transition-state theory on r2SCAN+rVV10 (no better than guessing on published processes) gives the initial uptake of HfCl4 with no inhibitor on Si(100)-(2×1) surface with two Cl per dimer (one on each atom) versus an amorphous SiO2 surface with 4.1 OH sites per nm² (precursor at 10 Pa) (remark: this method missed its lab check on sticking probabilities; first steps on ideal surfaces, not a film's selectivity; one patch of a glass that a learned potential made; the limits are for a further step that takes 1 s or no time; the slab has a lower form; this approach missed its lab check on selectivity; uptake on Cl-terminated Si is rough) a log10(uptake rate on Cl-terminated Si / uptake rate on SiO2) at 150 °C (lower bound) of -39.9, a log10(uptake rate on Cl-terminated Si / uptake rate on SiO2) at 250 °C (lower bound) of -35.3, a log10(uptake rate on Cl-terminated Si / uptake rate on SiO2) at 350 °C (lower bound) of -32.2, an upper bound on log₁₀[r_uptake(Cl-terminated Si)/r_uptake(SiO2)] at T = 150 °C of -29.9, an upper bound on log₁₀[r_uptake(Cl-terminated Si)/r_uptake(SiO2)] at T = 250 °C of -25.1 and an upper bound on log₁₀[r_uptake(Cl-terminated Si)/r_uptake(SiO2)] at T = 350 °C of -21.8.